Simulation summary

[B3LYP-D4/C-PCM] the aqueous cleavage of the Si-O bond of Si(CH=CH2)(CH3)2-OSiH3 (a cluster model of a silylated oxide or low-k film) by H3PO4, 3 further explicit waters, etchant at 1 mol/L, direct path with no adduct (remark: this method missed its lab check): Gibbs energy rise at 25 °C (between the two points that set ωB97M-V's barrier) = 105.0 kJ/mol
[LAK on r²SCAN geometries] amorphous GaZnO_x (Ga/Zn = 1/5), Ga atom (bonded to 4 O; 3.29 Å from the defect) at an O vacancy holding two H (charge 0; as two H on metals; the missing O was bonded to 4 Zn; nearest metals Zn at 2.0 Å, Zn at 2.1 Å, Zn at 2.4 Å, Zn at 2.8 Å and Zn at 2.9 Å) (remark: such values missed their lab check; a learned potential made the glass; includes a lasting rearrangement of the glass): quadrupole coupling C_Q of ⁷¹Ga = -17.7 MHz
[r²SCAN+rVV10] hydrogen-terminated Si(001)-2×1 surface, in-plane strain −1.5% (positive = tensile), neutral Te atom on Si's site, 2.29 nm² cell (remark: this method missed its lab check; includes a rearrangement of the surface): segregation energy from the ninth atomic layer to the third atomic layer (under a dimer row) (negative if favourable) = -0.33 eV
[RPBE//rev-vdW-DF2] Rh(CH2CHCHCH2)Cp adsorbed on Rh(111) precovered with 5.7 NH per nm², 1.57 nm² cell (remark: the same calculation in rev-vdW-DF2 missed its lab check on clean surfaces): formation energy (against Rh(CH2CHCHCH2)Cp(g)) = 1.56 eV, change in adsorption energy from the clean surface (positive if weaker) = 2.13 eV
[GGA-PBEsol] amorphous InGaZnO4 with 6.9 OH/nm², band of the antisymmetric Zn-O stretch of O bonded to Al and two Zn (mixed with the skeletal bend at Al bonded to two Cl and two O; one mode per cell) at the reacting site before the step O-H* + O-AlCl2* → (O)2AlCl* + HCl (earlier: AlCl3 monomer binds at O-H and loses Cl as HCl), 1.2 nm² cell (remark: not checked against measurements; one small patch, and a learned potential made the glass; other bonds also changed, which the equation doesn't show): infrared intensity (per cell, field normal to the surface) = 4.1 km/mol
[r²SCAN molecular dynamics] F-terminated Si(111) (one F per surface Si atom), recoil ejection of Si from the surface, kick along the outward normal to the Si atom, which has 4 Si-Si bonds to the surface and lies 2.36 Å below the highest atom, 1.15 nm² cell at 0 K, one trajectory after a recoil of 13.01 eV: magnetic moment within the Si's atomic spheres (at 5.8 fs) = 0.00 μB, magnetic moment within the Si's atomic spheres (at 12.03 fs) = 0.00 μB, magnetic moment within the Si's atomic spheres (at 17.71 fs) = 0.00 μB, magnetic moment within the Si's atomic spheres (at 25.49 fs) = 0.01 μB, magnetic moment within the Si's atomic spheres (at 34.48 fs) = 0.08 μB, magnetic moment within the Si's atomic spheres (at 42.85 fs) = 0.08 μB
[HSE06 on r²SCAN geometries] amorphous Ga2O3 (a-Ga2O3), O atom (bonded to 3 Ga; 2.81 Å from the defect) at interstitial H (charge +1; as a hydroxyl; nearest metals Ga at 2.5 Å, Ga at 2.5 Å, Ga at 2.6 Å, Ga at 2.8 Å and Ga at 2.8 Å) (remark: such values missed their lab check; a learned potential made the glass): quadrupole coupling C_Q of ¹⁷O = -4.26 MHz
[r²SCAN+rVV10//rev-vdW-DF2] the reaction H2* → 2 H* on Ir(111) precovered with 5.8 N per nm², 1.03 nm² cell (remark: the same calculation in rev-vdW-DF2 missed its lab check on clean surfaces' barriers; the saddle is mainly another motion than the bond's breaking; the clean surface's value is doubtful; the top lies below the separated reactants or products): energy of the transition state less that on the clean surface, both relative to the gas = -0.06 eV
[TASK] Se vacancy with added F near the interface of amorphous Al2O3 on monolayer WSe2, 1.6 Å into the monolayer WSe2 from interface 1 (remark: one site in one model; a metastable level in HSE06; the same calculation in HSE06 missed its lab check): transition level above valence band of monolayer WSe2 (+1/0) = 0.70 eV
[r²SCAN+rVV10//rev-vdW-DF2] reaction MoO2Cl2* + Si* → MoO2Cl* + SiCl* on Mo(321) precovered with 5.4 Si per nm², 1.11 nm² cell (remark: the same calculation in rev-vdW-DF2 missed its lab check on clean surfaces' barriers; it may split as it lands; the barrier may be too low, as DFT didn't follow the whole path): activation barrier from the separately adsorbed reactants = 1.01 eV
[HISS] zinc selenide, Ag-for-Zn substitution (Ag(Zn)), net spin 1 μB at charge 0 and 0 μB at charge -1 (remark: from an extrapolated curve; such barriers missed their lab check, and real ones can be far lower): classical capture barrier from the configuration-coordinate curves (hole capture at charge -1) = 0.12 eV
[GGA-PBEsol] O diffusion along the Σ7 (321)[-111] symmetric tilt grain boundary in fcc Cu (remark: the same calculation in r2SCAN missed its lab check): activation energy including any defect formation (along [-111]) = 0.63 eV, activation energy including any defect formation (along [1-45]) = 0.63 eV, activation energy in the easiest direction minus the bulk's = 0.06 eV, activation energy in the easiest direction minus the bulk's, plus the segregation energy = -0.90 eV
[optB86b-vdW on r²SCAN geometries] ditungsten carbide (P-31m, no. 162), Ga-for-C substitution (Ga(C)), the lowest of the inequivalent sites, rich limits set by the pure elements or spontaneous vacancies, ignoring other compounds (remark: not checked against measurements): solution energy (W-rich, Ga from bulk Ga) = 4.57 eV, solution energy (C-rich, Ga from bulk Ga) = 4.73 eV
[binary-encounter-Bethe (BEB) theory on Hartree-Fock orbitals with an ωB97M-V threshold] gaseous ZnCl(OMe), name: chloro(methoxo)zinc (remark: this method missed its lab check): peak total electron-impact ionization cross section = 9.99 Å²
[r²SCAN] germanium, Bi–S complex (Bi(Ge)–S(Ge)), at the measured lattice, charge +1, atom: Ge with 1 S at 2.40 Å and 3 Ge at 2.44 to 2.47 Å, 2.4 Å from the defect: Bader charge of Ge (ground state) = 0.24 e, change in the Bader charge of Ge (from the perfect crystal) = 0.24 e
[r²SCAN] zircon-type ZrSiO4, P–H complex (P(Si)–H(i)), charge 0, atom: Zr with 8 O at 2.12 to 2.30 Å, 3.1 Å from the defect: Bader charge of Zr (ground state) = 2.74 e, change in the Bader charge of Zr (from the perfect crystal) = -0.01 e
[LAK on r²SCAN geometries] amorphous In-Ga-Zn-O (In:Ga:Zn = 1:3:6), Ga atom (bonded to 4 O at 1.83 to 1.89 Å), defect-free, quenched sample 7 (remark: such values missed their lab check; a learned potential made the glass): quadrupole coupling C_Q of ⁷¹Ga = 8.4 MHz
[PBEsol on r²SCAN geometries] zirconium diboride (P6/mmm, no. 191), interstitial Fe atom (Fe(i)) (remark: not checked against measurements; may not be converged with the cell's size; it pushes an atom of B off its site): solution energy (against bulk Fe) = 7.14 eV
[r²SCAN+rVV10 on r²SCAN geometries] interstitial Cr impurity in hydrogenated silicon carbonitride dielectric (amorphous SiCN:H, [H] = 39 at.%), charge +3, Fermi level at mid-gap, mean over cells' lowest sites (remark: not checked against measurements; the glass is a bond-switching model; the glass settled further in some cells): solution energy (against bulk Cr) = 5.98 eV, solution energy (against a free Cr atom) = 2.23 eV
[binary-encounter-Bethe (BEB) theory on G0W0 levels//ωB97X-D3(BJ)] gaseous ScCp2Br, name: bromobis(cyclopentadienyl)scandium (remark: not checked against measurements): peak total electron-impact ionization cross section = 32.2 Å², electron energy at the peak of the ionization cross section = 68 eV
[DD-PBE0 on HSE06 geometries] tetragonal SrTiO3 (I4/mcm), Rh on Ti's site, charge 0, spin 1/2, about C1 symmetry, nucleus: O with 1 Rh at 1.93 Å, 1 Ti at 2.02 Å and 3 Sr at 2.65 to 2.75 Å, 1.93 Å from the atom with the most spin (remark: some of the distortion may be the host's own): isotropic ¹⁷O hyperfine coupling a = -6.52 MHz, axial ¹⁷O hyperfine coupling b (A∥ = a + 2b) = -17.9 MHz, quadrupole coupling eQVzz/h of ¹⁷O = -5.33 MHz, net spin on the atom (in its Voronoi cell) = 0.109 electrons
[HSE06 at r²SCAN's lattice] 4H-silicon carbide, Mg–S complex (Mg(Si)–S(C)), 4H polytype, charge +1, C3v symmetry: mean distance from Mg to 3 C neighbours (for the defect's Mg, 96-site cell, one k-point) = 2.045 Å
[RPBE] Ru substituting for Al at the Σ3 (112)[1-10] symmetric tilt grain boundary in L12 Al3Sc, one solute atom per 1.64 nm² (remark: not checked against measurements): segregation energy from a substitutional site in bulk Al3Sc (negative if bound) (most stable site) = -0.14 eV
[B3LYP-D4/C-PCM] F⁻-mediated splitting of Sc(OH)F(H2O)-NHSc(OH)2(H2O) (ScN model cluster) at its Sc–N bond under aqueous conditions, 3 further explicit waters, etchant at 1 mol/L, a path on which the metal first binds the new group (remark: this method missed its lab check; the metal has fewer neighbors than in many solids, so may react far more easily than its film; the metal may hold too few waters; ωB97M-V's barriers on metals are below measured ones; forms with a further bridge, which can be much lower, were left out): Gibbs energy rise at 25 °C (between the two points that set ωB97M-V's barrier) = 54.5 kJ/mol